Formula & Symmetry & System & Functional & Remark & Result \\
\hline
α-quartz O2Si & - & complex formed by a substitutional F impurity at the O site and a substitutional P impurity at the Si site (F(O)–P(Si)), charge -1, spin 1/2, about C1 symmetry, nucleus: O with 2 Si at 1.60 to 1.67 Å, 3.69 Å from the atom with the most spin & r2SCAN on HSE06 geometries & this charge is never the stable one & quadrupole coupling eQVzz/h of ¹⁷O -4.59 MHz; net spin on the atom (in its Voronoi cell) 0.035 electrons \\
monoclinic HfO2 & P21/c & Al on Hf's site, charge +1, spin 1, about C1 symmetry, nucleus: O with 3 Hf at 2.03 to 2.18 Å, 2.71 Å from the atom with the most spin & PBEsol on HSE06 geometries & a lower, rearranged state exists; the sign means little, as η is near 1 & quadrupole coupling eQVzz/h of ¹⁷O 1.16 MHz \\
alpha-Al2O3 & R-3c & substitutional Sn impurity at the Al site (Sn(Al)), charge 0, spin 1/2, about C3 symmetry, nucleus: O with 4 Al at 1.86 to 2.01 Å, 3.2 Å from the atom with the most spin, mean of 3 alike & r2SCAN on HSE06 geometries & this charge is never the stable one & quadrupole coupling eQVzz/h of ¹⁷O 2.09 MHz; net spin on the atom (in its Voronoi cell) 0.013 electrons \\
GaInO4Zn & P2/m & substitutional Cr impurity at the Ga site (Cr(Ga)), Ga and Zn ordered in rows, charge 0, spin 3/2, about Cs symmetry, nucleus: O with 1 Cr at 1.90 Å, 2 Zn at 1.98 Å and 1 Ga at 2.14 Å, 1.9 Å from the atom with the most spin & r2SCAN on HSE06 geometries & - & quadrupole coupling eQVzz/h of ¹⁷O -2.45 MHz; net spin on the atom (in its Voronoi cell) 0.033 electrons \\
B4 OZn & - & substitutional C impurity at the O site (C(O)), charge 0, spin 1, about C1 symmetry, nucleus: O with 4 Zn at 1.97 to 1.98 Å, 3.19 Å from the atom with the most spin & r2SCAN on HSE06 geometries & - & quadrupole coupling eQVzz/h of ¹⁷O -0.46 MHz; net spin on the atom (in its Voronoi cell) 0.047 electrons \\
HfZrO4 & Pc & C on O's site, polar orthorhombic phase, Hf and Zr in alternate (001) planes, charge -1, spin 1/2, on the O site with 2 Hf and 2 Zr at a mean 2.19 Å, about C1 symmetry, nucleus: O with 2 Hf at 2.13 to 2.23 Å and 2 Zr at 2.17 to 2.28 Å, 2.55 Å from the atom with the most spin & r2SCAN on HSE06 geometries & this charge is never the stable one & quadrupole coupling eQVzz/h of ¹⁷O 1.11 MHz; net spin on the atom (in its Voronoi cell) 0.057 electrons \\
bixbyite In2O3 & Ia-3 & Mg on In's site next to a vacancy of In, charge -1, spin 1/2, on the In site with 6 O at a mean 2.18 Å and the In site with 6 O at a mean 2.19 Å, about C1 symmetry, nucleus: O with 4 In at 2.16 to 2.26 Å, 3.61 Å from the atom with the most spin & r2SCAN on HSE06 geometries & - & quadrupole coupling eQVzz/h of ¹⁷O -1.28 MHz; net spin on the atom (in its Voronoi cell) 0.020 electrons \\
hafnon (HfO4Si) & - & O-site vacancy (V(O)), charge +1, spin 1/2, about Cs symmetry, nucleus: O with 1 Si at 1.66 Å and 2 Hf at 2.14 to 2.26 Å, 3.88 Å from the atom with the most spin & DD-PBE0 on HSE06 geometries & this charge is never the stable one; the sign means little, as η is near 1 & quadrupole coupling eQVzz/h of ¹⁷O 3.77 MHz \\
monoclinic O2Zr & - & complex formed by an interstitial F atom and an interstitial H atom (F(i)–H(i)), charge +1, spin 1/2, about C1 symmetry, nucleus: O with 3 Zr at 2.07 to 2.18 Å and 1 O at 2.25 Å, 2.25 Å from the atom with the most spin & r2SCAN on HSE06 geometries & - & quadrupole coupling eQVzz/h of ¹⁷O -3.11 MHz; net spin on the atom (in its Voronoi cell) 0.214 electrons \\